Simulation summary

## amorphous oxide of In and Zn in the atomic ratio 1:5, Zn atom (bonded to 4 O; 3.43 Å from the defect) (the higher in shift of 2 such) at an O vacancy holding two H (charge 0; as two H on metals; the missing O was bonded to 3 In; nearest metals In at 2.0 Å, In at 2.3 Å, In at 2.8 Å, Zn at 3.5 Å and Zn at 3.6 Å)
r2SCAN meta-GGA results
remark: not checked against measurements; a learned potential made the glass; with the core hole its sign may differ
initial-state chemical shift of the Zn 1s binding energy from its mean in the defect-free film: 0.27 eV
Zn 1s binding energy shift in the initial-state approximation, relative to the same atom without the defect: -0.11 eV

## Si atom occupying an Cu site in amorphous Cu50Ta50, mean over sites
r2SCAN meta-GGA results
remark: a learned potential made the glass
Bader charge on the Si atom: -0.73 e
volume of the Bader basin of Si: 15.1 Å3
m_Si: 0.0 μB
d_min(Si–X), X = any neighbouring atom: 2.34 Å

## amorphous Si3N4 with 4.3×10¹⁴ cm⁻² NH2 and 4.3×10¹⁴ cm⁻² NH, reaction [C11H19O2]* + RuO4 → [C11H19O2]O2RuO2* at a full inhibitor layer of 2,2,6,6-tetramethyl-3,5-heptanedione (enol) (bound by Hthd + NH2* → C11H19O2* + NH3; 1.7 per nm²), 1.16 nm² cell, gas at 10 Pa
transition-state theory on rev-vdW-DF2//r2SCAN+rVV10 results
remark: not checked against measurements; its edge-sharing tetrahedra may be unusually reactive; one patch of a glass that a learned potential made; the slab has a lower form; with estimated vibrations
log10 of the rate constant of the reverse reaction in s⁻¹ at 250 °C: 3.1

## amorphous mixed oxide of indium, gallium and zinc in the atomic proportions 4:2:3, O atom (bonded to 2 In and 1 Ga; 2.48 Å from the defect) at interstitial H (charge -1; as H on metal; nearest metals In at 1.8 Å, In at 2.1 Å, Zn at 2.5 Å, Ga at 2.5 Å and Zn at 3.2 Å)
HSE06 on r2SCAN geometries results
remark: such values missed their lab check; a learned potential made the glass; usually not the lowest form at this charge
NQCC C_Q for ¹⁷O: 5.02 MHz

## the reaction Ir(CH2CHCHCH2)Cp(g) + 47/4 O2(g) → Ir(s) + 9 CO2(g) + 11/2 H2O(g)
ωB97M-V with measured sublimation enthalpies results
remark: this method missed its lab check
enthalpy change of the reaction at 298 K: -52.11 eV

## neutral O atom interacting with a neutral Hg atom in vacuum, lowest electronic state found, positive if the Hg end is positive
scalar-relativistic r2SCAN results
dipole at 0.2 Å internuclear separation: 0.13 D
dipole at 0.25 Å internuclear separation: 1.39 D
dipole at 0.3 Å internuclear separation: 1.12 D
dipole at 0.35 Å internuclear separation: 0.39 D
dipole at 0.4 Å internuclear separation: -0.61 D
dipole at 0.45 Å internuclear separation: -1.74 D

## elementary step TiI4* → TiI3* + I* over the silicon-terminated (021) facet of C49-phase TiSi2 (axis convention a < c < b)
optB88-vdW//rev-vdW-DF2 results
remark: the same calculation in rev-vdW-DF2 missed its lab check; the saddle has no imaginary mode on a rigid slab; the surface itself rearranges; it probably has a faster way to split
ETS − E(gas-phase reactant): -1.81 eV

## interstitial H in amorphous In-Ga-Zn oxide (In:Ga:Zn = 1:1:4), mean over samples
r2SCAN meta-GGA results
remark: a learned potential made the glass; not checked against measurements; the RPA puts such levels lower in energy; some of its traps are shallow in r2SCAN, and may ionise in a larger cell
thermodynamic (+1/-1) level measured downwards from the conduction band minimum, with the site optimized separately for each charge state: -0.73 eV

## diamond cubic Si (Fd-3m), Cl on Si's site, net spin 1 μB at charge +2 and 0 μB at charge +1
r2SCAN meta-GGA results
remark: the spin is unsure; may be a broken-symmetry spin state; one charge would lose its carrier to a band; such barriers missed their lab check, and real ones can be far lower
classical h⁺ capture barrier (CCD curve crossing, q_initial = +1): 0.07 eV
ΔEb for h⁺ capture (Marcus), initial charge state +1: 0.07 eV

## the gas-phase dissociation V(SH)2 → V(SH) + SH
PBE0-D3(BJ)//ωB97X-D3(BJ) results
remark: not checked against measurements
BDE at 0 K: 3.31 eV

## SiO2/Si(111) stack, Si dangling bond (backed by three O) (charge 0; spin moment 1 μB; 4.8 Å into the amorphous SiO2 from the interface; nearest its centre are Si at 0.0 Å, O at 1.6 Å and O at 1.6 Å) in a stack
PBEsol on HSE06 geometries results
remark: atoms' shifts narrowly missed their lab check; one small model of the interface
initial-state Si 2p binding energy shift due to the defect, for a single atom 0.0 Å from the defect centre: 0.30 eV
mean initial-state O 1s core-electron binding energy shift (ΔCEBE) induced by the defect on 3 atoms lying 1.6 Å from its centre: 0.08 eV
initial-state Si 2p binding energy shift due to the defect, for a single atom 2.8 Å from the defect centre: 0.02 eV
mean initial-state O 1s core-electron binding energy shift (ΔCEBE) induced by the defect on 2 atoms lying 3.1 Å from its centre: 0.01 eV
mean initial-state Si 2p core-electron binding energy shift (ΔCEBE) induced by the defect on 2 atoms lying 3.1 Å from its centre: 0.02 eV
initial-state O 1s binding energy shift due to the defect, for a single atom 3.6 Å from the defect centre: 0.01 eV

## amorphous HfO2 with 6.7 OH per nm², O atom (bonded to C and Si, and to Hf of the surface) of intact adsorbed SiMe3(OMe), coverage 0.84 per nm²
PBEsol ΔSCF on r2SCAN+rVV10 geometries results
remark: its lab check passed, but had no case like this; one small patch, and a learned potential made the glass
BE(O 1s) relative to E_vac of the surface prior to adsorption (single-line experimental calibration): 537.35 eV
binding energy offset of the oxygen 1s photoemission peak from the substrate's own peak: 2.83 eV

## SiIN(C(CH3)(NCH3))(CH3) adsorbed on Sc/Si-terminated ScSi(010) (axes c < a < b)
rev-vdW-DF2 results
remark: the program warned about an electronic state; some starts fell apart, so it may be short-lived
shortest N–Sc bond length between adsorbate and surface: 2.01 Å
shortest C–Sc bond length between adsorbate and surface: 2.44 Å
minimum Si-Si bond length between adsorbate and surface: 2.43 Å
shortest Si–Sc bond length between adsorbate and surface: 2.59 Å
shortest I–Sc bond length between adsorbate and surface: 2.88 Å
largest C-N bond length inside the adsorbate: 1.49 Å

## first transition state in the aqueous cleavage of the B-O bond of B(OH)F-OSi(OH)3 (a cluster model of borosilicate glass) by HF2⁻, 3 further explicit waters, etchant at 1 mol/L, associative path; at this point: B-F forms
ωB97M-V/SMD//B3LYP-D4 results
B-O Wiberg bond order (bond to the leaving group): 0.91
IAO charge on the central B atom: 1.00 e
IAO charge q(O) of the leaving atom: -0.90 e
Wiberg index for the partially formed B-F bond: 0.22

## gaseous Cu(acac)(PF3), acac: acetylacetonato
PBE0-D3(BJ) results
total dipole moment: 1.42 D
energy of the highest occupied molecular orbital: -6.66 eV
calculated ΔE_HOMO-LUMO: 5.47 eV
zero point energy: 323.7 kJ/mol
S°(298 K): 515 J/(mol K)
strongest IR band position (harmonic): 907 cm-1

## α-cristobalite SiO2(101) with 4.9 single silanols per nm², etch step (*O)3Si(OH) + H2O(g) → (*O)2Si(OH)2 + *OH (H2O breaking the Si-O back bond, with a neighbouring group of the surface as the proton's relay), 1.63 nm² cell
r2SCAN+rVV10 results
shift in the cell's outward dipole moment in the adsorbed-product state, referenced to the surface before the step: 0.22 e Å